* intermetallic Co2Cu3Al2 [R3m]: PBEsol electronic DOS in a window of about ±0.2 eV centered on the Fermi energy 0.758 states/eV per atom, spin polarisation in the vicinity of the Fermi level -47.85 %, maximum atom-resolved spin moment 1.677 μ_B
* ZrTiSiGe [Pm], (010) surface, 9.2 Å film: vdW-DF3-opt2 electronic DOS in a window of about ±0.2 eV centered on the Fermi energy 0.409 states/eV per atom
* TiTaSn [I4/mmm], (001) surface, 14.6 Å film: TASK electronic DOS in a window of about ±0.2 eV centered on the Fermi energy 0.423 states/eV per atom
* intermetallic TiRu3Al2, (010) thin film, approx. thickness: 13 Å, orientation: {110} (parent cubic basis): r2SCAN electronic DOS in a window of about ±0.2 eV centered on the Fermi energy 0.753 states/eV per atom